Within HSE06, the (11-20) ScSe2Y surface [R3m, no. 160] (d_slab = 7.6 Å) is found to have a theoretical band gap Eg of 0.00 eV.

Within PBEsol+DMFT, Fe2Ni2Pd3 [Cm, no. 8] is found to have a theoretical band gap Eg of 0.00 eV.

A sheet of ZrSHCl [R3m] (1 layer) was studied in rev-vdW-DF2, where its theoretical band gap Eg equals 2.19 eV.

Within HISS+SOC, scandium tantalate [Pmn21, no. 31] is found to have a theoretical band gap Eg of 6.68 eV.

Within r²SCAN, Fe2LaSi [R-3m, no. 166] is found to have a theoretical band gap Eg of 0.00 eV.

BiHfO6Sr2 [P21/c, no. 14] was studied in HSE12+SOC (remark: doubtful: a missing or small moment may come from starting with too little spin, or none), where its theoretical band gap Eg equals 0.00 eV.

The (101) surface of Ru2CoCuAl2 [P4/mmm] (8.3 Å film) was studied in HSE06, where its theoretical band gap Eg equals 0.00 eV.

Within PBEsol+DMFT, Mo3Se8W [Imm2, no. 44] is found to have a theoretical band gap Eg of 0.89 eV.